First-principles data

SrB$_{2}$O$_{3}$F$_{2}$ [P31m] was studied in rev-vdW-DF2, where its computed band gap equals 7.18 eV.
Within r2SCAN+U+rVV10, the (100) surface of K$_{5}$MnZrNbO$_{5}$F$_{6}$ [P-42$_{1}$m] is found to have a surface energy of 0.87 J/m².
Within r2SCAN+U, CmVO$_{4}$ [I4$_{1}$/amd] is found to have a free path beyond which half of the heat is carried at 300 K by the Boltzmann equation in r2SCAN+U of 57.4 nm and a share of the heat-carrying phonons' scattering that is by four-phonon collisions at 300 K by the Boltzmann equation in r2SCAN+U of 6.9 %.
Within r2SCAN+rVV10, intermetallic NaBi$_{3}$ [Cmmm] is found to have a magnetic moment of 0.00 μB per atom.